Formula & Space group & Case & Theory & Remark & Substitution energy [eV] \\
\hline
zircon-type ScVO4 & I41/amd & Y substituting for V, 1 in 6 & r2SCAN & - & 3.2 \\
hexagonal MgB$_{2}$ & - & Zr dopant on a Mg site (Zr$_{\mathrm{Mg}}$), on 1 of 24 sublattice sites & AM05 & doubtful: it includes the strain energy of another functional's geometry & -2.5 \\